Simulation summary

Q: What does GGA-PBE give for a sheet of MnI2?
A: The magnetic moment per atom is 1.7 Bohr magnetons per atom.